formula & symmetry & case & functional & result \\
\hline
WPd9Zn2 & P4/mmm & Pt substituting for Pd (site 2 of 4), 1 in 36 & DFT-r2SCAN & density of states N(E) averaged over approximately E$_{F}$ ± 0.4 eV 0.632 states/eV per atom \\
MnRu2Sb & Fm-3m & Co substituting for Mn, 1 in 8 & DFT-HSE06 & density of states N(E) averaged over approximately E$_{F}$ ± 0.4 eV 0.367 states/eV per atom; spin polarization near E$_{F}$ 61.73 %; M$_{tot}$ per cell 31.6 μ_B; maximum spin magnetic moment on a single atom 4.148 μ_B \\
CaPb$_{3}$Cu$_{4}$As$_{4}$F$_{4}$ & I4mm & - & DFT-r2SCAN & density of states N(E) averaged over approximately E$_{F}$ ± 0.4 eV 0.346 states/eV per atom; E$_{mix}$ (ref. CaCuAsF and PbCuAsF, both P4/nmm) -1.453 meV per atom \\
MgNi2AsO6 & R3 & neutral Mg interstitial, 40-atom cell & DFT-r2SCAN & density of states N(E) averaged over approximately E$_{F}$ ± 0.4 eV 0.189 states/eV per atom; spin polarization near E$_{F}$ 97.60 %; M$_{tot}$ per cell 14 μ_B; maximum spin magnetic moment on a single atom 1.554 μ_B \\
MgSc2Ru4Al & P4/mmm & neutral Mg vacancy, 32-atom cell & DFT-PBEsol & density of states N(E) averaged over approximately E$_{F}$ ± 0.4 eV 1.033 states/eV per atom \\
Ti$_{5}$NbNi$_{6}$Ag$_{3}$ & Cm & pair in the far arrangement & DFT (LDA) & density of states N(E) averaged over approximately E$_{F}$ ± 0.4 eV 0.897 states/eV per atom \\
Ta$_{5}$Mo$_{3}$ & I4mm & - & TM & density of states N(E) averaged over approximately E$_{F}$ ± 0.4 eV 0.900 states/eV per atom \\
HfMn4In & F-43m & - & DFT-PBEsol & density of states N(E) averaged over approximately E$_{F}$ ± 0.4 eV 1.268 states/eV per atom; spin polarization near E$_{F}$ 25.76 %; maximum spin magnetic moment on a single atom 0.497 μ_B \\
NiCu$_{3}$ & I4/mmm & Pd on the Ni site, substituted fraction x = 1/8 & DFT-HSE06 & density of states N(E) averaged over approximately E$_{F}$ ± 0.4 eV 0.285 states/eV per atom \\
MgZr4Cu & P4/mmm & - & DFT-r2SCAN & density of states N(E) averaged over approximately E$_{F}$ ± 0.4 eV 0.779 states/eV per atom \\
Sc4Pt2PdCu & R-3m & Ag substituting for Pt, 1 in 8 & HSE12s & density of states N(E) averaged over approximately E$_{F}$ ± 0.4 eV 0.483 states/eV per atom \\
TaReSi & P31m & neutral Si vacancy defect (9-fold site), 27-atom simulation cell & r2SCAN+SOC & density of states N(E) averaged over approximately E$_{F}$ ± 0.4 eV 0.399 states/eV per atom \\
Cu$_{2}$HgPbSe$_{4}$ & Amm2 & - & optB88-vdW & density of states N(E) averaged over approximately E$_{F}$ ± 0.4 eV 0.499 states/eV per atom \\
D019 WIr$_{3}$ & - & Co on the W site, substituted fraction x = 1/6 & HISS & density of states N(E) averaged over approximately E$_{F}$ ± 0.4 eV 0.341 states/eV per atom; spin polarization near E$_{F}$ -15.80 %; M$_{tot}$ per cell 2.846 μ_B; maximum spin magnetic moment on a single atom 2.323 μ_B \\
Sc$_{9}$ZrIn$_{2}$ & P4/mmm & Y on the Sc site (site 1 of 4), substituted fraction x = 1/18 & MS-PBEl & density of states N(E) averaged over approximately E$_{F}$ ± 0.4 eV 1.305 states/eV per atom \\
W$_{2}$Fe$_{3}$P & P6$_{3}$/mmc & - & DFT-PBEsol & density of states N(E) averaged over approximately E$_{F}$ ± 0.4 eV 1.218 states/eV per atom; spin polarization near E$_{F}$ -25.61 %; maximum spin magnetic moment on a single atom 0.720 μ_B \\